Computed values

| formula | space group | system | method | result |
|---|---|---|---|---|
| TaNb₂MoS₈ | Pmm2, no. 25 | +0.5% strain applied along the [100] axis | TM | near-Fermi-level density of states (DOS, window half-width ≈ 0.4 eV) 0.569 states/eV per atom |
| Co₂AgAl₄ | R3̄m, no. 166 | nonmagnetic calculation | PBEsol | near-Fermi-level density of states (DOS, window half-width ≈ 0.4 eV) 0.679 states/eV per atom; ΔE vs. the FM-initialized calculation 18.90 meV per Co atom |
| CoNi₁₂Au₃ | P4/mmm, no. 123 | - | r2SCAN+rVV10 | near-Fermi-level density of states (DOS, window half-width ≈ 0.4 eV) 1.157 states/eV per atom; electron spin polarization in an energy window around E_F -73.41 %; largest atomic spin magnetic moment 2.119 μB |
| Co₂PtFe₈ | C2/m, no. 12 | - | r2SCAN | near-Fermi-level density of states (DOS, window half-width ≈ 0.4 eV) 0.447 states/eV per atom; electron spin polarization in an energy window around E_F -42.41 %; largest atomic spin magnetic moment 2.977 μB |
| CoPt₂Ni₃Si₆ | P4mm, no. 99 | -0.5% strain applied along the [110] axis | PBEsol | near-Fermi-level density of states (DOS, window half-width ≈ 0.4 eV) 0.297 states/eV per atom; strain energy per atom 0.291 meV per atom; σ_uniaxial (tensile > 0) -1.491 GPa |
| Zr₆O₃N | R32, no. 155 | R32 ordering, 50% unlike pairs | optPBE-vdW | near-Fermi-level density of states (DOS, window half-width ≈ 0.4 eV) 0.413 states/eV per atom |
| MnPt₆Ni₅ | Immm, no. 71 | - | PBEsol | near-Fermi-level density of states (DOS, window half-width ≈ 0.4 eV) 1.414 states/eV per atom; electron spin polarization in an energy window around E_F -18.37 %; largest atomic spin magnetic moment 3.215 μB |
| TaNb₃As₄Se₄ | C2, no. 5 | - | r2SCAN | near-Fermi-level density of states (DOS, window half-width ≈ 0.4 eV) 0.539 states/eV per atom |
| Sr₂CaLaNi₈ | R3m, no. 160 | - | PBEsol | near-Fermi-level density of states (DOS, window half-width ≈ 0.4 eV) 0.753 states/eV per atom |
| MnFe₂Si | P4/mmm, no. 123 | collinear up-up-down state | PBEsol | near-Fermi-level density of states (DOS, window half-width ≈ 0.4 eV) 0.861 states/eV per atom; electron spin polarization in an energy window around E_F 23.01 %; largest atomic spin magnetic moment 2.582 μB; ΔE vs. the calculation with initially parallel spins 97.56 meV per Mn atom |
| PtTi | R3̄m, no. 166 | - | HSE06 | near-Fermi-level density of states (DOS, window half-width ≈ 0.4 eV) 0.925 states/eV per atom |
| MgGe₆ | Cmcm, no. 63 | - | PBEsol | near-Fermi-level density of states (DOS, window half-width ≈ 0.4 eV) 0.322 states/eV per atom |